DFT results

r2SCAN meta-GGA gives Y migration by the vacancy mechanism in TiB2 (P6/mmm) (on Ti's site, paired with a vacancy of Ti) a QB(Y, TS) from Bader charge analysis of 1.53 e, a magnetic moment of Y at the transition state of 0 μ_B, a relaxation volume ΔV_rel at the transition state of 14.5 Å³, a shortest Y-B interatomic distance at the saddle point of 2.44 Å and a shortest Y-Ti interatomic distance at the saddle point of 3.00 Å.
r2SCAN meta-GGA gives Y diffusing by the vacancy mechanism in Ru (ruthenium) (P6₃/mmc, #194) (occupying the Ru lattice site, associated with a missing Ru atom) a QB(Y, TS) from Bader charge analysis of 1.50 e, a magnetic moment of Y at the transition state of 0 μ_B, a relaxation volume ΔV_rel at the transition state of 7.9 Å³ and a shortest Y-Ru interatomic distance at the saddle point of 2.65 Å.
r2SCAN meta-GGA gives a complex of an Al substitutional on Y and a F substitutional on O in cubic yttria (Ia3̄, #206) (charge -1, on the Y site with 6 O at 2.25 to 2.33 Å, atom: Y with 5 O at 2.18 to 2.32 Å and 1 F at 2.28 Å, 2.3 Å from the defect) a ground-state q_Bader(Y) of 2.22 e.
r2SCAN meta-GGA predicts that interstitial Y in amorphous Pd₈₀Si₂₀ (geometry-optimized from the largest cavities, site average) (remark: a learned potential made the glass) has an electrons lost by Y at the lowest-barrier hop's transition state (Bader analysis) of 1.76 e, a Bader volume of Y at the saddle point of the lowest-barrier hop of 13.7 Å³, a local magnetic moment of Y at the transition state of the lowest-barrier jump of 0 μ_B and an Y nearest-neighbor distance in the transition state of the easiest hop of 2.73 Å.
r2SCAN meta-GGA gives interstitial Y in amorphous Cu₅₀Zr₅₀ (geometry-optimized from the largest cavities, site average) (remark: a learned potential made the glass) an electrons lost by Y at the lowest-barrier hop's transition state (Bader analysis) of 1.18 e, a Bader volume of Y at the saddle point of the lowest-barrier hop of 17.0 Å³, a local magnetic moment of Y at the transition state of the lowest-barrier jump of 0 μ_B and an Y nearest-neighbor distance in the transition state of the easiest hop of 2.63 Å.
r2SCAN meta-GGA gives Y migration by the vacancy mechanism in Ru2Al3 (I4/mmm) (on Al's site, paired with a vacancy of Al) a QB(Y, TS) from Bader charge analysis of 1.31 e, a magnetic moment of Y at the transition state of 0 μ_B, a relaxation volume ΔV_rel at the transition state of 7.6 Å³, a shortest Y-Ru interatomic distance at the saddle point of 2.64 Å and a shortest Y-Al interatomic distance at the saddle point of 2.75 Å.
r2SCAN meta-GGA predicts that Y migration by the vacancy mechanism in Ti3SiC2 (P63/mmc) (on Si's site, paired with a vacancy of Si) has a QB(Y, TS) from Bader charge analysis of 0.70 e, a magnetic moment of Y at the transition state of 0 μ_B, a relaxation volume ΔV_rel at the transition state of 12.0 Å³, a shortest Y-Ti interatomic distance at the saddle point of 2.54 Å, a shortest Y-Si interatomic distance at the saddle point of 2.72 Å and a shortest Y-C interatomic distance at the saddle point of 3.24 Å.
r2SCAN meta-GGA gives Y diffusing by the vacancy mechanism in Ni₂Si (dinickel silicide) (Pnma, #62) (at a Ni lattice site with a paired Ni vacancy, cell axes ordered b < a < c) a Q_Bader(Y), lowest-energy state of 1.54 e, a local magnetic moment on Y in the most stable configuration of 0 μ_B, a relaxation volume in the lowest-energy state of 12.7 Å³, a shortest Y-Ni distance in the lowest-energy state of 2.64 Å and a shortest Y-Si distance in the lowest-energy state of 2.68 Å.
r2SCAN meta-GGA predicts that an extra yttrium atom in fluorosilicate glass (SiOF) with F content of 7% (in charge state +1, mean value across supercells) (remark: the glass is a bond-switching model) has a Bader charge of Y in the initial-state minimum before the hop of 2.26 e, a net spin moment at the start of migration of 0.0 μ_B, a distance from Y to its nearest atom at the start of migration of 1.99 Å and a strain energy of the amorphous host at the initial state of the hop of 9.31 eV.
r2SCAN meta-GGA predicts that a complex of an Al substitutional on Zr and an Y substitutional on Hf in HfZrO₄ (HZO) (Pc, #7) (polar orthorhombic phase, Hf and Zr in alternate (001) planes, charge -2, atom: Y with 7 O at 2.14 to 2.41 Å, part of the defect) has a ground-state q_Bader(Y) of 2.24 e.
r2SCAN meta-GGA predicts that Y diffusing by the vacancy mechanism in RuTi (Pm3̄m, #221) (from substitutional Y on the Ru sublattice plus an Ru vacancy, the most stable pair having Y on an Ti site) (remark: a structure wasn't relaxed in its final electronic state) has a QB(Y, TS) from Bader charge analysis of 1.36 e, a magnetic moment of Y at the transition state of 0.09 μ_B, a relaxation volume ΔV_rel at the transition state of 15.8 Å³, a shortest Y-Ru interatomic distance at the saddle point of 2.52 Å and a shortest Y-Ti interatomic distance at the saddle point of 2.81 Å.